Calculated properties

## non-crystalline HfO$_2$ with 6.7 surface OH groups per square nanometer, reaction Ru(PhEt)(Et-chd) → Ru(PhEt)* + Et-chd (Ru(PhEt)(Et-chd) = (1-ethyl-1,4-cyclohexadiene)(ethylbenzene)ruthenium), lateral cell area: 1.19 nm²
optB88-vdW//r²SCAN+rVV10 results
remark: not checked against measurements; one patch of a glass that a learned potential made
reaction energy (from the separated reactants to the adsorbed products): 0.17 eV
reaction energy (from the separated reactants to the separated products): 1.15 eV
desorption energy of the gaseous product: 0.98 eV

## H-terminated 4H-SiC(0001), reaction SiHCl(g) + H* → SiH2Cl* (insertion in a surface bond) at a surface Si atom, 0.98 nm² slab cell
RPBE//r²SCAN+rVV10 results
remark: not checked against measurements
activation barrier (from the adsorbed state): 0.36 eV
transition-state energy (relative to the separated reactants): 0.37 eV
reverse barrier: 1.63 eV

## reaction SiH2Cl2* → SiH2Cl* + Cl* on Si-terminated ZrSi2(021) (axes c < a < b)
RPBE//rev-vdW-DF2 results
remark: DFT didn't follow the whole path
energy of the transition state relative to the gas-phase reactant: 0.49 eV

## B–B pair (neutral atoms, isolated), lowest electronic state found, unrestricted calculation
scalar-relativistic ωB97M-V results
remark: unlike r2SCAN's
net number of unpaired spins (1 Å apart): 0.00

## Al(CH$_3$CH(CH$_2$)CH$_3$)Cl$_2$ fragment on the aluminum/Sc-terminated Al$_3$Sc(111) surface
RPBE//rev-vdW-DF2 results
remark: the same calculation in rev-vdW-DF2 missed its lab check on binding energies
harmonic free energy of adsorption at 10 Pa (200 °C): 0.76 eV
harmonic free energy of adsorption at 10 Pa (300 °C): 1.04 eV
harmonic free energy of adsorption at 10 Pa (400 °C): 1.32 eV

## gas-phase reaction Hf(CH3O)(MeCp)2(CH3) + cyclo[NHSiH2NHSiH2] → Hf(cyclo[NSiH2NHSiH2])(CH3O)(MeCp)(CH3) + MeCpH, second reactant: a molecular model of a silazane ring of two Si; surface modeled: silicon nitride; MeCpH: 1-methylcyclopentadiene
ωB97X-D3(BJ) results
remark: a structure keeps a stray imaginary mode
H-N distance (reacting bond in the second reactant): 1.00 Å
H-N Mayer bond order (reacting bond in the second reactant): 0.96

## oxidation of SiH$_2$(GeH$_3$)–GeH$_3$ (SiGe model cluster) at the Si–Ge bond by CH3COOOH(aq), one-step oxidation, [etchant] = 1 M, 3 extra explicit H2O
r²SCAN-D4/SMD//B3LYP-D4 results
remark: this method missed its lab check
Gibbs energy of the reactant complex relative to the separated reactants (25 °C): 23.4 kJ/mol
Gibbs energy of the transition state relative to the separated reactants (Si-O forms, Ge-O forms, Si-Ge breaks, O-O breaks and H transfer, 25 °C): 76.8 kJ/mol
Gibbs energy of the product complex relative to the separated reactants (25 °C): -388.0 kJ/mol

## free pair of neutral potassium and gallium atoms, energy: CM frame, scattering: classical, potential: repulsive part, state: lowest found
scalar-relativistic PBE0 results
remark: not checked against measurements
momentum-transfer cross section (at 100 eV): 3.67 Å²
momentum-transfer cross section (at 300 eV): 2.08 Å²
momentum-transfer cross section (at 1000 eV): 1.05 Å²
momentum-transfer cross section (at 3000 eV): 0.517 Å²